DFT results

Q: What does PBEsol give for a (11-20)-oriented trigonal ordered Rb0.5K0.5CdAs surface (P-3m1) (6.8-Å-thick slab)?
A: The surface energy per unit area is 0.49 J/m2.

Task: estimate the optPBE-vdW result for a (001)-oriented orthorhombic Ru5Ir6Co surface (Immm) (17.0-Å-thick slab) (remark: doubtful: it includes the strain energy of another functional's geometry).
Answer: surface energy per unit area 3.14 J/m2

Task: estimate the r2SCAN result for a (110)-oriented tetragonal MgSc3Au2 surface (P4/mmm) (9.7-Å-thick slab).
Answer: surface energy per unit area 1.18 J/m2

Task: estimate the PBEsol result for the (100) surface of ZrAu2 (I4/mmm) (7.1 Å film).
Answer: surface energy per unit area 2.01 J/m2

Task: estimate the PBEsol result for the (110) surface of tetragonal platinum silicide (PtSi) (I4/mcm) (11.6-Å-thick slab).
Answer: surface energy per unit area 0.99 J/m2

Q: What does r2SCAN give for a (100)-oriented tetragonal ordered CdSn0.5Ge0.5As2 surface (I-42m) (5.9-Å-thick slab)?
A: The surface energy per unit area is 0.60 J/m2.

Task: estimate the r2SCAN result for the (001) surface of Ti5TaRu6 (Immm) (19.5 Å film).
Answer: surface energy per unit area 2.66 J/m2

Task: estimate the PET-MAD-S 1.6 (machine-learned potential) result for the (110) surface of ZrW2MoN2 (P4mm) (8.5 Å film).
Answer: surface energy per unit area 1.91 J/m2

Q: What does LDA give for the (10-11) surface of hexagonal manganese monogermanide (MnGe) (P6/mmm) (10.8-Å-thick slab) (remark: doubtful: it includes the strain energy of another functional's geometry)?
A: The surface energy per unit area is 2.51 J/m2.

Task: estimate the PBEsol result for a (100)-oriented orthorhombic Mg2In5Bi surface (Pbam) (10.2-Å-thick slab) (remark: doubtful: the cells may differ in a second way, such as a distortion that only some of them made, so their differences needn't come from the stated change).
Answer: surface energy per unit area 0.50 J/m2

Q: What does r2SCAN give for the (100) surface of Pt5Al (C2/m) (11.5 Å film)?
A: The surface energy per unit area is 1.70 J/m2.

Task: estimate the PBEsol result for a (11-20)-oriented hexagonal Co3Zn surface (P-6m2) (3.8-Å-thick slab).
Answer: surface energy per unit area 2.43 J/m2

Task: estimate the MEAM (force field) result for a (0001)-oriented hexagonal Fe3Pt surface (P63/mmc) (19.2-Å-thick slab).
Answer: surface energy per unit area 2.32 J/m2

Task: estimate the HSE06 result for the (001) surface of monoclinic germania (GeO2) (C2/m) (19.6-Å-thick slab).
Answer: surface energy per unit area 0.58 J/m2

Task: estimate the WC result for a (101)-oriented tetragonal Rh4Pt5Zn surface (P4/mmm) (10.8-Å-thick slab) (remark: doubtful: it includes the strain energy of another functional's geometry).
Answer: surface energy per unit area 2.52 J/m2

Q: What does HSE06 give for a (110)-oriented tetragonal TiVMoCo surface (P4mm) (10.6-Å-thick slab) (remark: doubtful: it includes the strain energy of another functional's geometry)?
A: The surface energy per unit area is 2.54 J/m2.